Computed values

## Au2 Fe3 in P4/mmm, No. 123
HSE06 results
ΔEf: -0.02 eV atom⁻¹